collision-limit rate theory on CCSD(T)//ωB97X-D3(BJ) predicts that the gas-phase protolysis Sc(OH)Cl2 + H2O → Sc(OH)2Cl + HCl (remark: the same calculation in ωB97M-V missed its lab check on rates; no saddle was found, and the real rate may be far lower; the pair may be trapped as a complex) has an upper bound on log10(k_∞/cm³ molecule⁻¹ s⁻¹) at 100 °C of -14.1, an upper bound on log10(k_∞/cm³ molecule⁻¹ s⁻¹) at 200 °C of -13.0, an upper bound on log10(k_∞/cm³ molecule⁻¹ s⁻¹) at 300 °C of -12.2 and an upper bound on log10(k_∞/cm³ molecule⁻¹ s⁻¹) at 400 °C of -11.7.
collision-limit rate theory on PW6B95-D3(BJ)//ωB97X-D3(BJ) gives the gas-phase reaction of InCl3 with (CH3)2NNH2 to form In(CH3N(CH3)NH)Cl2 by proton transfer and HCl elimination (remark: the same calculation in ωB97M-V missed its lab check on rates; no saddle was found, and the real rate may be far lower; the pair may be trapped as a complex) an upper bound on log10(k_∞/cm³ molecule⁻¹ s⁻¹) at 100 °C of -21.4, an upper bound on log10(k_∞/cm³ molecule⁻¹ s⁻¹) at 200 °C of -19.0, an upper bound on log10(k_∞/cm³ molecule⁻¹ s⁻¹) at 300 °C of -17.5 and an upper bound on log10(k_∞/cm³ molecule⁻¹ s⁻¹) at 400 °C of -16.4.